r2SCAN meta-GGA gives AgCuS (space group Cmcm) a field gradient Vzz (S) of -4.28 ×10²¹ V/m², a field gradient's asymmetry (S) of 0.75, a quadrupole coupling size (S) of 7.18 MHz and a highest NQR line (S) of 3.91 MHz. r2SCAN meta-GGA gives Rh$_6$In$_2$Sn$_3$B$_2$ (space group P$\bar{6}$2m) a field gradient Vzz (Rh) of -6.93 ×10²¹ V/m², a field gradient's asymmetry (Rh) of 0.61, a field gradient Vzz (In) of 9.73 ×10²¹ V/m², a field gradient's asymmetry (In) of 0.00, a quadrupole coupling size (In) of 182 MHz and a highest NQR line (In) of 30.3 MHz.